SrMg6In6 [C2/m], neutral In-on-Mg antisite (site 2 of 2), 26-atom cell, from the pure elements
functional: r²SCAN+D3(BJ)
formation energy: 0.15 eV

Sb₂AsS₂ [C2/m, No. 12], Sb-site In (In_Sb) (3-fold site), sublattice concentration 1/12
functional: HSE06+D3
lattice parameter a: 10.84 Å
b-axis lattice constant: 3.969 Å
c lattice constant: 12.37 Å
mean dopant-site bond length (CN = 3): 2.573 Å
lattice volume change on a per-atom basis: 0.747 %

CaBi2O4 [C2/m], Zr substituting for Bi, 1 in 8
functional: HSE06
theoretical width of the largest electronic gap close to EF: 2.392 eV
theoretical energy gap between occupied and unoccupied states: 0.000 eV

Mo₂Sn₂S₅Se₃ [Cm, No. 8], 2D slab, number of layers: 1
functional: HSE06+D3
theoretical minimum direct band gap: 0.986 eV

TbBa₂SbO₆ [Fm3̄m, No. 225]
functional: r2SCAN
net spin moment: 0.60 μB per atom

Sn₂Al₃CoLa₃ [P31m, No. 157], neutral Sn vacancy (V_Sn), 27-atom supercell, referenced to the pure elements
functional: mBEEF
remark: doubtful: it includes the strain energy of another functional's geometry
formation energy: 1.92 eV

B1 GaN, Ga-site Hf (Hf_Ga), sublattice concentration 1/27
functional: r2SCAN
theoretical width of the largest electronic gap close to EF: 1.298 eV
theoretical energy gap between occupied and unoccupied states: 0.000 eV
experimental value: undoped GaN (hexagonal, P63mc): band gap = 3.44 eV (298 K)

Ca2Ni [Cmcm], (001) surface, 7.9 Å film
functional: MACE-MPA-0 (machine-learned potential)
surface energy per unit area: 0.56 J/m2

MgZn4S3Te2 [R3m], (11-20) surface, 6.0 Å film
functional: HSE03
remark: doubtful: it includes the strain energy of another functional's geometry
surface energy per unit area: 0.25 J/m2

Au₂Y₂Sr₂SeS₅ [Pm, No. 6]
functional: r2SCAN
E_form: -1.77 eV/atom

Ni₁₂FeMn₃ [Cmmm, No. 65], neutral Mn vacancy (V_Mn) (site 1 of 2), 32 atoms/cell
functional: r2SCAN
D(E) averaged from about 0.4 eV below to about 0.4 eV above EF: 0.669 states/eV per atom
spin polarization around the Fermi energy: -44.41 %
total magnetic moment per cell: 40 μ_B
largest atomic spin magnetic moment: 3.667 μ_B

ZnPd₂Ta, slab model of the (110) surface, thickness ~8 Å, Rh replacing the outermost Pd atoms
functional: HSE06
E_vac − EF: 4.63 eV

Pb₂SrTe₂Se [Immm, No. 71]
functional: HSE06
theoretical energy band gap: 1.53 eV

Mo₅Ta [P3̄m1, No. 164], (101̄0) surface plane, 15.5 Å thick
functional: MACE-MPA-0 (machine-learned potential)
surface energy per unit area: 3.10 J/m2

ZrS₂I₂ [C2/m, No. 12]
functional: HSE06+D3
theoretical minimum direct band gap: 2.260 eV

GaCo₄Mn₃ [I4/mmm, No. 139]
functional: PBEsol
E_form: -0.11 eV/atom

Ni₃Mn₂Ge [R3̄m, No. 166]
functional: GAM
D(E) averaged from about 0.4 eV below to about 0.4 eV above EF: 0.632 states/eV per atom
spin polarization around the Fermi energy: -28.50 %
largest atomic spin magnetic moment: 3.926 μ_B

BrCl [Cmcm, No. 63], neutral H interstitial (Hᵢ), 32 atoms/cell
functional: rev-vdW-DF2
theoretical width of the largest electronic gap close to EF: 0.924 eV
theoretical energy gap between occupied and unoccupied states: 0.239 eV

Ga₂ZnRhSc₄ [R3̄m, No. 166]
functional: r2SCAN
lattice parameter a: 4.679 Å
c lattice constant: 22.85 Å

ZnTi₄GeC₂ [P6̄m2, No. 187]
functional: r2SCAN
D(E) averaged from about 0.2 eV below to about 0.2 eV above EF: 0.422 states/eV per atom

Mg₄CaBa₅ [P4/mmm, No. 123], (101) surface plane, 12.6 Å thick
functional: PBEsol
E_vac − EF: 2.71 eV

Y2ZnSn [P21/m], (010) surface, 8.4 Å film
functional: r²SCAN+rVV10
surface energy per unit area: 1.31 J/m2

Ti3VN4 [Cmmm], Nb substituting for V, 1 in 4
functional: PBEsol
D(E) averaged from about 0.4 eV below to about 0.4 eV above EF: 0.463 states/eV per atom

Ti2Au [I4/mmm]
functional: rMS-RPBEl
D(E) averaged from about 0.4 eV below to about 0.4 eV above EF: 0.717 states/eV per atom

CoHfSi₂ [Cmcm, No. 63], (001) surface plane, 7.8 Å thick
functional: r2SCAN
surface energy per unit area: 1.66 J/m2

InAg₂Au₂ [R3m, No. 160], neutral Au vacancy (V_Au) (next to 9 Au and 3 In), 35-atom supercell, referenced to the pure elements
functional: r2SCAN
formation energy: 0.26 eV

ZrSiTe [P4/nmm], sheet, 2 layers
functional: r²SCAN+D3(BJ)
theoretical energy band gap: 0.00 eV

Au₅PtNi₃Sc₉ [Cm, No. 8], pair in the far arrangement
functional: optB88-vdW
D(E) averaged from about 0.4 eV below to about 0.4 eV above EF: 0.770 states/eV per atom

InCaSrN [Cmcm, No. 63]
functional: PBEsol
ΘD (elastic): 285.7 K

KGdS2 [R-3m], (11-20) surface, 4.0 Å film
functional: PBEsol
electron affinity: 2.94 eV

Ru₂ZrSc [Fm3̄m, No. 225], neutral Ru antisite on the Zr site (Ru_Zr), 32 atoms/cell
functional: OFR2
remark: doubtful: the average over energy may be far from the value at the Fermi level itself, and can even change the other way
D(E) averaged from about 0.4 eV below to about 0.4 eV above EF: 0.526 states/eV per atom

AlInN₂ [Pmm2, No. 25], In-site Sc (Sc_In) (site 1 of 2), sublattice concentration 1/12
functional: AM05
remark: doubtful: it includes the strain energy of another functional's geometry
substitutional energy: -3.53 eV